BaZn₃(BO₃)₂F₂(101̄0) surface (P3̄), outermost layer ZnF (out of ZnBF), subsurface O, B (out of ZnBF) and O by DFT-r2SCAN → E − E_VBM of occupied surface states 0.66 eV, azimuthally averaged tensile surface stress 0.5 N/m
C15 TaV₂(111) surface (Fd3̄m), outermost layer 3 V, subsurface Ta by DFT-r2SCAN → work function 4.4 eV